Simulation summary

- LiHfSe2 (R-3m): r2SCAN+rVV10 smallest principal value of ħω_p 1.72 eV, flat-surface solar absorptance 59 %, Q_LSP (−ε′/ε″) at 633 nm 0.00, power reflection coefficient at 633 nm 11 %, VLT of a 10 nm film 82 %
- AgAlTe2 (I-42d): hybrid DFT (HSE06) calculated band gap 2.12 eV [measured: band gap = 2.27 eV (chalcopyrite, 300 K)]
- TiSiS (P4/nmm): PBEsol with the coupling to phonons electronic specific heat coefficient γ 1.93 mJ/(mol K²)
- Th3GeC2 (P63/mmc), wavelength: 633, thickness: 10: PBEsol, for the best-conducting or the mean polarisation (remark: above a zero of ε1 at 1.18 eV that is too damped to count) lowest plasmon energy for the most conductive or the average polarisation 14.59 eV